Computed values

ScBiO2I2 in P4mm, no. 99
functional: SevenNet-l3i5+D3(BJ) (machine-learned potential)
volume: 22.9 Å³/atom

ZrSiC2 in P3m1, no. 156, ε_biax = -2.4% in the (0001) plane
functional: DFT-r2SCAN
volume: 13.0 Å³/atom